MACE-MPA-0 (machine-learned potential) run on HfO2 (Pbca), at 8 GPa finished: relative enthalpy ΔH vs. the P42/nmc polymorph = -12.28 meV per atom
PET-OMAD-S (machine-learned potential) run on In2AlAs3 (P3m1) finished: V/N = 26.4 Å³/atom
GGA-PBEsol run on ordered Ta0.5Nb0.5As0.25P0.75 (Cm), under biaxial strain of -1.2% in the (010) plane finished: lattice parameter along the a axis = 11.70 Å, lattice parameter b = 3.372 Å, unit-cell parameter c = 6.629 Å, calculated density = 9.477 g cm⁻³, mean nearest-neighbor separation = 2.512 Å, shortest Nb–neighbor distance in the first coordination shell = 2.500 Å
MACE-MPA-0 (machine-learned potential) run on ordered PbZr0.5Ti0.5O3 (P4/mmm), initial space group Cmmm finished: V/N = 13.7 Å³/atom